First-principles data

Within r2SCAN, Na4BeH6 [Cc] is found to have an electron DOS mass mde of 7.1 m_e, an effective DOS Nc (T = 300 K) of 4.8e+20 cm⁻³, an energy separation between the two lowest conduction bands of 0.00 eV, a mh* of 2.7 m_e, a hole DOS mass mdh of 2.6 m_e and a hole effective density of states (Nv) at 300 K of 1e+20 cm⁻³.
Cl6TlU [No. 12] was studied in r2SCAN+U, where its electron DOS mass mde equals 14 m_e, its effective DOS Nc (T = 300 K) equals 1.3e+21 cm⁻³, its separation between the lowest conduction band and the next one of the same spin equals 0.00 eV, its hole DOS mass mdh equals 27 m_e, its hole effective density of states (Nv) at 300 K equals 3.5e+21 cm⁻³ and its energy offset ΔE to the next same-spin valence band equals 0.10 eV.
TlSe-type thallium indium ditelluride was studied in r2SCAN+rVV10, where its electron DOS mass mde equals 0.50 m_e, its effective DOS Nc (T = 300 K) equals 8.8e+18 cm⁻³, its energy separation between the two lowest conduction bands equals 1.33 eV, its mh* equals 0.41 m_e, its hole DOS mass mdh equals 0.49 m_e and its hole effective density of states (Nv) at 300 K equals 8.6e+18 cm⁻³.
Cl2CrF4Rb2 [No. 139] was studied in r2SCAN+U, where its electron DOS mass mde equals 21 m_e, its effective DOS Nc (T = 300 K) equals 2.4e+21 cm⁻³, its separation between the lowest conduction band and the next one of the same spin equals 1.44 eV, its mh* equals 6.4 m_e, its hole DOS mass mdh equals 14 m_e and its hole effective density of states (Nv) at 300 K equals 1.3e+21 cm⁻³.
Within r2SCAN, BeS4Zn3 [No. 215] is found to have an electron DOS mass mde of 0.26 m_e, an effective DOS Nc (T = 300 K) of 3.2e+18 cm⁻³, an energy separation between the two lowest conduction bands of 0.28 eV, a mh* of 0.88 m_e, a hole DOS mass mdh of 2.9 m_e and a hole effective density of states (Nv) at 300 K of 1.3e+20 cm⁻³.
Co3MgNa2O8 [No. 12] was studied in r2SCAN+U, where its electron DOS mass mde equals 1.0 m_e, its effective DOS Nc (T = 300 K) equals 2.7e+19 cm⁻³, its separation between the lowest conduction band and the next one of the same spin equals 0.28 eV, its energy separation to the opposite-spin conduction band minimum equals 0.13 eV, its mh* equals 5.6 m_e and its hole DOS mass mdh equals 6.1 m_e.
Within r2SCAN, Cr4InNaS8 [No. 216] is found to have an electron DOS mass mde of 0.18 m_e, an effective DOS Nc (T = 300 K) of 1.9e+18 cm⁻³, a separation between the lowest conduction band and the next one of the same spin of 0.80 eV, an energy separation to the opposite-spin conduction band minimum of 0.32 eV, a mh* of 3.6 m_e and a hole DOS mass mdh of 9.6 m_e.
copper(II) tungstate (CuWO4) [No. 14] was studied in r2SCAN, where its electron DOS mass mde equals 1.3 m_e, its effective DOS Nc (T = 300 K) equals 3.7e+19 cm⁻³, its separation between the lowest conduction band and the next one of the same spin equals 0.00 eV, its mh* equals 6.9 m_e, its hole DOS mass mdh equals 11 m_e and its hole effective density of states (Nv) at 300 K equals 8.7e+20 cm⁻³.